DFT results

AlH3(N(CH3)3)* on F-precovered Mo(110) (10.7 F/nm²), lateral cell area: 1.12 nm² by r2SCAN+rVV10//rev-vdW-DF2 (remark: the same calculation in rev-vdW-DF2 missed its lab check on clean surfaces; the layer rearranges into a higher form than its reference, and a lower one may exist; an adsorbed state may be short-lived; it may split as it lands; the layer has a lower arrangement that the search missed) => ΔΔE_ads vs. clean surface (positive = weaker binding) 0.24 eV
CH3CH2OH adsorbed on Ru(0001) precovered with p-cymene at 0.6 molecules per nm², 1.59 nm² cell, cymene: p-cymene by r2SCAN+rVV10//rev-vdW-DF2 (remark: the same calculation in rev-vdW-DF2 missed its lab check on clean surfaces; the clean surface's cell may differ in width) => ΔΔE_ads vs. clean surface (positive = weaker binding) 0.12 eV
adsorbed BH2 on Rh(211) bearing 1.7 preadsorbed 1,1,1,5,5,5-hexafluoroacetylacetonate (hfac) groups per nm², 1.78 nm² cell, hfac: hexafluoroacetylacetonate by rev-vdW-DF2 (remark: this method missed its lab check on clean surfaces; the layer has a lower arrangement that the search missed; the search may have missed a lower arrangement of the layer; the clean surface's cell may differ in width) => ΔΔE_ads vs. clean surface (positive = weaker binding) 0.10 eV
cyclo[CCH2CH2CHCHCH2CH2CH] on Ir(111) at a preadsorbed N coverage of 3.7 nm⁻², lateral cell area: 1.61 nm² by RPBE//rev-vdW-DF2 (remark: the same calculation in rev-vdW-DF2 missed its lab check on clean surfaces; the clean surface's cell may differ in width) => ΔΔE_ads vs. clean surface (positive = weaker binding) 0.31 eV